formula	space group	system	theory	result
anorpiment (As2S3)	P-1	Ge on As's site	the study of a defect (r2SCAN+rVV10, against HSE06's band edges, with one trapped carrier's self-interaction removed)	E_form (mid-gap Fermi level, growth conditions favoring the defect) 0.74 eV
LiAgBeSiS4	I-4	P on S's site	the study of a defect (r2SCAN, against HSE06's band edges, with one trapped carrier's self-interaction removed)	E_form (mid-gap Fermi level, growth conditions favoring the defect) 1.46 eV
monoclinic Mg₂Sn₂As₃P	C2	hydrogen interstitial	the study of a defect (r2SCAN+rVV10, against HSE06's band edges)	E_form (mid-gap Fermi level, growth conditions favoring the defect) 1.35 eV
rhombohedral KDySe₂	R3̄m	substitutional arsenic on the selenium site	the study of a defect (r2SCAN, against HSE06's band edges, with one trapped carrier's self-interaction removed)	E_form (mid-gap Fermi level, growth conditions favoring the defect) 0.90 eV
monoclinic Ba₃In₈Al₆Si₆O₃₅F₂	C2	aluminum-on-silicon antisite defect	the study of a defect (r2SCAN, against HSE06's band edges)	E_form (mid-gap Fermi level, growth conditions favoring the defect) 1.59 eV
orthorhombic Li₃AlSb₂	Cmce	hydrogen interstitial	the study of a defect (r2SCAN+rVV10, against HSE06's band edges)	E_form (mid-gap Fermi level, growth conditions favoring the defect) 1.63 eV
Ca4CdO5	R-3m	Na on Ca's site	the study of a defect (r2SCAN, against HSE06's band edges, with one trapped carrier's self-interaction removed)	E_form (mid-gap Fermi level, growth conditions favoring the defect) -0.45 eV
AsP	Pnnm	interstitial H	the study of a defect (r2SCAN+rVV10, against HSE06's band edges)	E_form (mid-gap Fermi level, growth conditions favoring the defect) 1.07 eV
monoclinic Zn₁₂Sn₅Si₇N₂₄	C2	substitutional aluminum on the silicon site	the study of a defect (r2SCAN, against HSE06's band edges)	E_form (mid-gap Fermi level, growth conditions favoring the defect) 0.40 eV
orthorhombic MoTe₂O₇	Pmn2₁	cobalt interstitial	the study of a defect (r2SCAN+rVV10, against HSE06's band edges)	E_form (mid-gap Fermi level, growth conditions favoring the defect) 1.43 eV; cobalt interstitial defect formation energy relative to the pure element, with the Fermi level at midgap 0.04 eV
LaYSiO4Te	Pbcm	interstitial H	the study of a defect (r2SCAN, against HSE06's band edges)	E_form (mid-gap Fermi level, growth conditions favoring the defect) 1.75 eV
MgSiO3 post-perovskite	Cmcm	N on O's site	the study of a defect (r2SCAN, against HSE06's band edges)	E_form (mid-gap Fermi level, growth conditions favoring the defect) 1.43 eV
hexagonal Zn₃Ga₄Al₃Ge₃N₁₃	P6₃	substitutional carbon on the nitrogen site	the study of a defect (r2SCAN, against HSE06's band edges, with one trapped carrier's self-interaction removed)	E_form (mid-gap Fermi level, growth conditions favoring the defect) 0.96 eV
rhombohedral Be₄BPS₄	R3m	substitutional lithium on the beryllium site	the study of a defect (r2SCAN, against HSE06's band edges)	E_form (mid-gap Fermi level, growth conditions favoring the defect) 0.15 eV
tetragonal CdZn₃Te₄	I4̄2m	hydrogen interstitial	the study of a defect (r2SCAN+rVV10, against HSE06's band edges)	E_form (mid-gap Fermi level, growth conditions favoring the defect) 2.19 eV
orthorhombic Cs₃LiCu₂Te₂S	Cmcm	substitutional nickel on the copper site	the study of a defect (r2SCAN, against HSE06's band edges)	E_form (mid-gap Fermi level, growth conditions favoring the defect) 0.68 eV
delta-Y₂Si₂O₇	Pnma	substitutional nitrogen on the oxygen site	the study of a defect (r2SCAN, against HSE06's band edges)	E_form (mid-gap Fermi level, growth conditions favoring the defect) 1.70 eV
Nd2MoTe4O14	P-1	Sb on Te's site	the study of a defect (r2SCAN, against HSE06's band edges)	E_form (mid-gap Fermi level, growth conditions favoring the defect) 0.64 eV
hexagonal WSi₂N₄	P6₃/mmc	hydrogen interstitial	the study of a defect (r2SCAN+rVV10, against HSE06's band edges)	E_form (mid-gap Fermi level, growth conditions favoring the defect) 2.08 eV
monoclinic ZrIBr₂	C2	hydrogen interstitial	the study of a defect (r2SCAN+rVV10, against HSE06's band edges)	E_form (mid-gap Fermi level, growth conditions favoring the defect) 0.43 eV
hexagonal AgIn₈GaAl₆O₂₄	P6̄m2	vacancy on the oxygen sublattice	the study of a defect (r2SCAN, against HSE06's band edges, with one trapped carrier's self-interaction removed)	E_form (mid-gap Fermi level, growth conditions favoring the defect) 1.39 eV
MgZn3O4	Cm	interstitial F	the study of a defect (r2SCAN, against HSE06's band edges)	E_form (mid-gap Fermi level, growth conditions favoring the defect) 2.45 eV; fluorine interstitial defect formation energy relative to the pure element, with the Fermi level at midgap -0.88 eV
tetragonal HgBe₄Te₅	I4̄	hydrogen interstitial	the study of a defect (r2SCAN+rVV10, against HSE06's band edges)	E_form (mid-gap Fermi level, growth conditions favoring the defect) 1.72 eV
orthorhombic BaCaGa₄O₈	Imm2	substitutional tin on the gallium site	the study of a defect (r2SCAN, against HSE06's band edges)	E_form (mid-gap Fermi level, growth conditions favoring the defect) 0.42 eV